Computed values

| compound | space group | system | method | E_vac − EF [eV] | measured |
|---|---|---|---|---|---|
| YNi2Si | Pnma | (110) surface, no spin | r²SCAN | 3.59 | - |
| HfSeI (0 0 1) | #59 | - | r²SCAN | 4.37 | - |
| YPt2Zn3 | P6/mmm | (20-21) surface | r²SCAN | 3.92 | - |
| SrIr2B2 | Fddd | (111) surface | r²SCAN | 2.77 | - |
| C15 ZrCo2 (1 0 0) | - | - | r²SCAN | 3.73 | - |
| YPd5Ga2 | I4/mmm | (114) surface | r²SCAN | 4.42 | - |
| La2Au | Pnma | (210) surface | r²SCAN | 2.93 | - |
| Zr3P (4 1 1) | #86 | - | r²SCAN | 3.72 | - |
| lautite (CuAsS) | Pnma | (011) surface | GGA-PBEsol | 4.97 | - |
| ZrTiIr (2 1 0) | #62 | - | r²SCAN | 4.07 | - |
| Ta3Rh (2 2 1) | #223 | - | GGA-PBEsol | 4.09 | - |
| WSi (0 0 1) | #129 | - | r²SCAN | 4.21 | - |
| LaPtSi2 (1 1 1) | #63 | - | r²SCAN | 3.97 | - |
| Ni3Ir2 (1 1 2) | #12 | - | r²SCAN | 5.23 | - |
| LaIn2 (0 1 1) | #74 | - | r²SCAN | 3.54 | - |
| BaAg2Ge2 (1 1 2) | #139 | - | r²SCAN | 3.65 | - |
| HfPt3 (1 0 2) | #59 | - | r²SCAN | 4.83 | - |
| La2TlN (1 1 1) | #63 | - | r²SCAN | 3.19 | - |
| ScTiB4 | P6/mmm | (0001) surface | r²SCAN | 3.25 | - |
| La4SnTe3 (1 0 0) | #139 | - | r²SCAN+rVV10 | 2.98 | - |
| AgSn2Se3 (1 3 0) | #12 | - | r²SCAN+rVV10 | 4.56 | - |
| V6CoNi | Pm-3 | (210) surface, no spin | r²SCAN | 4.23 | - |
| alpha-thorium dicarbide (1 0 -1) | - | - | r²SCAN | 2.25 | ThC2 (C2/c): work function 3.5 eV (thermionic) |
| ZrTi2 (21-30) | #191 | - | r²SCAN+rVV10 | 4.04 | - |